DFT-PBE predicts that chalcopyrite beryllium silicon nitride (+2.4% uniaxial deformation along [001], cell otherwise fixed) (remark: without LO-TO splitting) has a highest zone-center phonon frequency of 847 cm⁻¹.
PET-OMat-S (machine-learned potential) predicts that PtNiGeSi [Pm] (remark: without LO-TO splitting) has a highest zone-center phonon frequency of 375 cm⁻¹.